Simulation summary

Ca3Mg9Zn2 in Immm, #71 | r²SCAN | unscreened plasma energy of free electrons: 5.15 eV | least unscreened plasma energy over polarisations: 4.49 eV | lowest plasmon: 10.45 eV | plasmonic quality −ε1/ε2 at 633 nm: 1.6 | sunlight absorbed by an opaque piece: 20 % | daylight through a 10 nm film: 35 %
Sr2Pd4Sb3P in P-4m2 | r²SCAN | unscreened plasma energy of free electrons: 3.99 eV | least unscreened plasma energy over polarisations: 2.35 eV | lowest plasmon: 13.82 eV | plasmonic quality −ε1/ε2 at 633 nm: 0.90 | sunlight absorbed by an opaque piece: 39 % | daylight through a 10 nm film: 54 %
CoCuAs in P4/nmm | r²SCAN | unscreened plasma energy of free electrons: 4.21 eV | least unscreened plasma energy over polarisations: 3.45 eV | lowest plasmon: 17.67 eV | sunlight absorbed by an opaque piece: 47 % | daylight through a 10 nm film: 32 % | width of hyperbolic range: 0.00 eV
Y10Sn3Sb3 in P-62m | r²SCAN | unscreened plasma energy of free electrons: 2.01 eV | least unscreened plasma energy over polarisations: 1.94 eV | lowest plasmon: 14.08 eV | sunlight absorbed by an opaque piece: 54 % | daylight through a 10 nm film: 34 % | width of hyperbolic range: 0.00 eV